DFT results

With r2SCAN, we obtain for a Zn atom (neighbours O at 1.84, 1.90 and 1.96 Å; nearest metal In at 2.83 Å; 2.94 Å from the defect) at an O vacancy (charge +2; the missing O was bonded to 1 In, 1 Ga and 1 Zn; nearest metals In at 2.6 Å, Zn at 2.9 Å and Zn at 3.4 Å) in amorphous InGaZnO4 of low density (5.24 g/cm³) (remark: not checked against measurements; a learned potential made the glass; includes a lasting rearrangement of the glass; without the cell's charged background, about 0.2 eV higher per unit of positive charge; with the core hole its sign may differ) a Zn 1s binding energy shift without final-state effects, relative to the Zn average in the defect-free film of 0.92 eV and a Zn 1s binding energy shift without final-state effects, relative to the same atom in the absence of the defect of 0.94 eV.